compound; space group; method; result
tetragonal KLi2SbS4; I-42m; r²SCAN, averaged at 300 K; avg. mh* 2.64 m_0
orthorhombic Ag5PS4Cl2; Amm2; r²SCAN+rVV10; E_f -0.40 eV/atom
tetragonal LaPbSn2; P4/mmm; r2SCAN; E_f -0.55 eV/atom
tetragonal rubidium tetrabromopalladate; P4/mmm; r²SCAN+rVV10; "density 3.94 g/cc; E_hull (compound itself excluded from the hull) -3 meV per atom; cohesive energy 3.05 eV/atom"